| Formula | Symmetry | Case | Theory | Result |
|---|---|---|---|---|
| TiZr$_2$Mg | P4/mmm | - | DFT-r2SCAN | a-axis lattice constant 3.038 Å; length of lattice vector c 9.376 Å |
| rhombohedral SnCdO$_3$ | - | Sc-on-Cd substitution, on 1 of 8 sublattice sites | DFT-r2SCAN | a-axis lattice constant 5.486 Å; length of lattice vector c 14.94 Å; mean distance between the dopant and its 6 nearest neighbours 2.186 Å; volume change per atom -0.194 % |
| TaRu3Al2 | P4/mmm | - | DFT-r2SCAN | a-axis lattice constant 3.069 Å; length of lattice vector c 9.024 Å; crystal density 10.51 g cm⁻³; average nearest-neighbor distance 2.625 Å; shortest interatomic contact 2.588 Å |
| Mg6In2N | P4/mmm | Sn substituting for In, 1 in 8 | DFT-r2SCAN | a-axis lattice constant 4.403 Å; length of lattice vector c 8.846 Å; mean distance between the dopant and its 12 nearest neighbours 3.119 Å; volume change per atom 0.114 % |
| Pt5CdP | P4/mmm | Ga substituting for Cd, 1 in 4 | DFT-r2SCAN | a-axis lattice constant 3.923 Å; length of lattice vector c 7.075 Å; mean distance between the dopant and its 12 nearest neighbours 2.800 Å; volume change per atom -0.989 % |
| Ba2Sr3InGa5 | P-6m2 | - | DFT-r2SCAN | a-axis lattice constant 5.905 Å; length of lattice vector c 10.74 Å |
| ordered ZrS$_{0.5}$Se$_{1.5}$ | - | free-standing 2D crystal | DFT-PBEsol | a-axis lattice constant 12.85 Å; length of lattice vector b 22.27 Å; thickness excluding van der Waals radii 3.196 Å |
| AuK$_2$Sb | Cmcm | Mg-on-Au substitution, on 1 of 8 sublattice sites | DFT-r2SCAN | a-axis lattice constant 10.48 Å; length of lattice vector b 8.094 Å; length of lattice vector c 6.419 Å; mean distance between the dopant and its 2 nearest neighbours 2.751 Å; volume change per atom 0.099 % |
| Ti$_2$ZrHfN$_4$ | P4/mmm | - | DFT-r2SCAN | a-axis lattice constant 3.126 Å; length of lattice vector c 8.840 Å |
| AgTl3Te2 | P21/c | Hg substituting for Tl (12-fold site), 1 in 12 | DFT-r2SCAN | a-axis lattice constant 11.09 Å; length of lattice vector b 7.577 Å; length of lattice vector c 10.05 Å; mean distance between the dopant and its 12 nearest neighbours 3.623 Å; volume change per atom -0.993 % |
| SrPtGa6 | P4/mmm | - | DFT-r2SCAN | a-axis lattice constant 4.388 Å; length of lattice vector c 8.073 Å |
| Hf2NbGe2 | P4/mbm | - | DFT-r2SCAN | a-axis lattice constant 6.928 Å; length of lattice vector c 3.753 Å; crystal density 10.97 g cm⁻³; average nearest-neighbor distance 2.637 Å; average distance d$_{avg}$ from Nb to the 4 nearest atoms 2.718 Å |